Calculated properties

- BrCrSe in C2/m, monoclinic, constrained to the CrTeBr lattice: r2SCAN meta-GGA net magnetic moment μ 1.00 μB per atom
- Rh-Pd compound RhPd3 in Pmmn, orthorhombic, constrained to the RhNi3 lattice: DFT-LDA electronic DOS in a window of about ±0.2 eV centered on the Fermi energy 1.689 states/eV per atom
- BaBrCaP in R-3m, rhombohedral: SevenNet-0 (machine-learned potential) heat of formation -1.58 eV/atom
- strontium lanthanum vanadium oxide SrLaVO4 in Fmm2, orthorhombic: DFT (PBEsol) (remark: doubtful: it relaxed to a cell whose proportions differ from the given one's by over 8%) heat of formation -2.97 eV/atom
- Au2Ag2Ga in P4/mbm: r2SCAN+rVV10 electronic DOS in a window of about ±0.2 eV centered on the Fermi energy 0.302 states/eV per atom
- iridium indium bismuth oxide IrIn2BiO8 in Cmmm, orthorhombic, +1.6% biaxial strain in (001), no Poisson relaxation: vdW-DF2 net magnetic moment μ 0.14 μB per atom
- Hg-Al-Sn compound Hg3AlSn4 in Cmmm, orthorhombic: DFT (PBEsol) (remark: doubtful) electronic DOS in a window of about ±0.2 eV centered on the Fermi energy 0.477 states/eV per atom
- scandium indium aluminum nitride ScInAl2N4 in P3m1, trigonal: DFT (PBEsol) (remark: without LO-TO splitting) highest phonon wavenumber at q = 0 (without LO–TO splitting) 783 cm-1